We ran PBEsol on HfNbC₂ (R3̄m, rhombohedral) (under biaxial strain of +3% in the (112̄0) plane) (remark: doubtful: the average over energy may be far from the value at the Fermi level itself, and can even change the other way) and found that its density of states within about 0.2 eV of the Fermi level is 0.334 states/eV per atom.
We ran TPSS on MgTaNi₂ (P4/mmm, tetragonal) (in the MgTaRh₂ lattice) and found that its density of states within about 0.2 eV of the Fermi level is 0.732 states/eV per atom and its mean Fermi velocity is 3.477 10⁵ m/s.